DFT results

DD-PBE0 on HSE06 geometries gives a pair made of a substitutional nitrogen impurity at the arsenic site and a substitutional selenium impurity at the arsenic site (N_As–Se_As) in zincblende GaAs (charge 0, spin 1/2, about Cs symmetry, nucleus: N with 4 Ga at 2.04 to 2.07 Å, part of the defect, 2.04 Å from the atom with the most spin) (remark: this charge is never the stable one; the cell is far too small for this state) an isotropic ¹⁴N hyperfine coupling a of 125 MHz, an axial ¹⁴N hyperfine coupling b (A∥ = a + 2b) of 0.40 MHz, a quadrupole coupling eQVzz/h of ¹⁴N of -0.15 MHz and a net spin on the atom (in its Voronoi cell) of 0.059 electrons.
RPBE//rev-vdW-DF2 predicts that the reaction AlH(CH3)2* → AlH(CH3)* + CH3* on Al-terminated RuAl(100) precovered with 1.9 chd per nm² (1.61 nm² cell, chd: 1,3-cyclohexadiene) (remark: the clean surface's cell may differ in width) has an energy of the transition state less that on the clean surface, both relative to the gas of 0.47 eV.